Crystal & Symmetry & Theory & Remark & Formation enthalpy [eV per atom] \\
\hline
LaScTaNbO8 & C2 & DFT-PBEsol & doubtful: it includes the strain energy of another functional's geometry & -3.18 \\